Computed values

K5AuO2At2 (Pbam) | r²SCAN+rVV10 | per-atom electron population of the occupied K(3p) states: 6.0 | VBM-referenced center of mass of the occupied K 3p partial DOS: -13.96 eV | per-atom electron population of the occupied Au(5d) states: 9.4 | VBM-referenced center of mass of the occupied Au 5d partial DOS: -3.12 eV | per-atom electron population of the occupied O(2p) states: 5.2 | VBM-referenced center of mass of the occupied O 2p partial DOS: -1.58 eV
Mn (manganese metal) (P4132) | r2SCAN | per-atom electron population of the occupied Mn(3d) states: 5.6 | centre of gravity of the occupied Mn 3d states with respect to the Fermi energy: -3.13 eV
Ru2CrGe (P4/mmm) | r2SCAN | per-atom electron population of the occupied Ru(4d) states: 7.5 | centre of gravity of the occupied Ru 4d states with respect to the Fermi energy: -2.79 eV | per-atom electron population of the occupied Cr(3d) states: 4.8 | centre of gravity of the occupied Cr 3d states with respect to the Fermi energy: -2.30 eV | per-atom electron population of the occupied Ge(4s) states: 1.3 | centre of gravity of the occupied Ge 4s states with respect to the Fermi energy: -9.92 eV
Na3NiIn2O6 (C2/m) | r²SCAN+U | per-atom electron population of the occupied O(2p) states: 5.0 | VBM-referenced center of mass of the occupied O 2p partial DOS: -2.27 eV
La8CoPt2 (C2/m) | r2SCAN | per-atom electron population of the occupied La(5d) states: 2.2 | centre of gravity of the occupied La 5d states with respect to the Fermi energy: -1.44 eV | per-atom electron population of the occupied La(4f) states: 0.1 | centre of gravity of the occupied La 4f states with respect to the Fermi energy: -1.53 eV | per-atom electron population of the occupied Co(3d) states: 7.9 | centre of gravity of the occupied Co 3d states with respect to the Fermi energy: -1.69 eV
AuSbO4 (C2/c) | r2SCAN | per-atom electron population of the occupied O(2p) states: 4.9 | VBM-referenced center of mass of the occupied O 2p partial DOS: -3.03 eV
La2NiGeN (P21/m) | r2SCAN | per-atom electron population of the occupied Ge(4s) states: 1.4 | centre of gravity of the occupied Ge 4s states with respect to the Fermi energy: -8.12 eV | per-atom electron population of the occupied Ge(4p) states: 3.1 | centre of gravity of the occupied Ge 4p states with respect to the Fermi energy: -1.74 eV | per-atom electron population of the occupied N(2p) states: 4.0 | centre of gravity of the occupied N 2p states with respect to the Fermi energy: -3.23 eV
LaZr2F11 (Ibam) | r2SCAN | per-atom electron population of the occupied La(5d) states: 0.8 | VBM-referenced center of mass of the occupied La 5d partial DOS: -2.21 eV | per-atom electron population of the occupied La(4f) states: 0.2 | VBM-referenced center of mass of the occupied La 4f partial DOS: -1.45 eV | per-atom electron population of the occupied Zr(4d) states: 1.4 | VBM-referenced center of mass of the occupied Zr 4d partial DOS: -2.78 eV
PdCu3Zn (C2/m) | r2SCAN | per-atom electron population of the occupied Pd(4d) states: 9.5 | centre of gravity of the occupied Pd 4d states with respect to the Fermi energy: -3.21 eV | per-atom electron population of the occupied Cu(3d) states: 9.8 | centre of gravity of the occupied Cu 3d states with respect to the Fermi energy: -2.80 eV | per-atom electron population of the occupied Zn(3d) states: 10 | centre of gravity of the occupied Zn 3d states with respect to the Fermi energy: -7.52 eV
BiNiRhO6 (P42nm) | r²SCAN+U | per-atom electron population of the occupied Bi(6s) states: 1.1 | VBM-referenced center of mass of the occupied Bi 6s partial DOS: -9.10 eV | per-atom electron population of the occupied Bi(6p) states: 1.1 | VBM-referenced center of mass of the occupied Bi 6p partial DOS: -4.60 eV | per-atom electron population of the occupied Ni(3d) states: 8.1 | VBM-referenced center of mass of the occupied Ni 3d partial DOS: -2.69 eV
Zr2Zn16In (R3m) | r2SCAN | per-atom electron population of the occupied Zr(4d) states: 3.8 | centre of gravity of the occupied Zr 4d states with respect to the Fermi energy: -2.11 eV | per-atom electron population of the occupied Zn(3d) states: 10 | centre of gravity of the occupied Zn 3d states with respect to the Fermi energy: -8.16 eV | per-atom electron population of the occupied In(5s) states: 1.5 | centre of gravity of the occupied In 5s states with respect to the Fermi energy: -6.70 eV
(S8)3(PBr3) (R3m) | r²SCAN+rVV10 | per-atom electron population of the occupied P(3p) states: 2.7 | per-atom electron population of the occupied S(3p) states: 4.1 | per-atom electron population of the occupied Br(4p) states: 5.2 | VBM-referenced center of mass of the occupied Br 4p partial DOS: -2.68 eV